cubic Ni-Al compound NiAl (space group No. 221), freestanding 0.41-nm-thick (111)-oriented thin film, 5-atomic-layer slab, Al termination on both surfaces, 300 K, current ∥ [1-21] | r²SCAN (remark: not checked against measurements) | ballistic conductance per width (Fermi level shifted by -0.2 eV) 6.16 G₀/nm | ballistic conductance per width (Fermi level shifted by -0.1 eV) 5.54 G₀/nm | ballistic conductance per width (Fermi level shifted by +0.1 eV) 4.12 G₀/nm | ballistic conductance per width (Fermi level shifted by +0.2 eV) 3.27 G₀/nm
intermediate in the aqueous oxidation of the Si-H bond of Si(SiH3)(CH3)(OH)-H (a cluster model of silicon with carbon) by peracetic acid, 3 further explicit waters, etchant at 1 mol/L, multistep oxidation; at this point: adduct | ωB97M-V/SMD//B3LYP-D4 | Si-H Wiberg bond order (bond to the leaving group) 0.86 | intrinsic atomic orbital charge on the central Si 1.04 e | intrinsic atomic orbital charge on the leaving H -0.19 e
diamond cubic Si (space group No. 227), chlorine substitutional, lowest-energy configuration for each charge state | DD-r²SCAN (remark: the spin is unsure) | transition level above valence band (+1/0) 0.65 eV | pressure coefficient of the transition level's height above the valence band (+1/0) 9 meV/GPa | pressure coefficient of the transition level's depth below the conduction band (+1/0) -26 meV/GPa
substitutional Cu at the Nb site 4.1 Å below the Si-terminated NbSi2(10-12) surface | RPBE on rescaled rev-vdW-DF2 geometries (remark: the same calculation in rev-vdW-DF2 missed its lab check on pure metals) | substitution energy (Cu taken from solid Cu, Nb returned to solid Nb) 3.23 eV